Calculated properties

GeO2-on-germanium system with (110) substrate orientation, Ge atom (bonded to 4 O at 1.73 to 1.75 Å; 1.2 Å into the amorphous GeO2 from the interface) in a stack
functional: hybrid DFT (HSE06)
remark: one small model of the interface
q_IAO(Ge) in the ground state: 1.61 e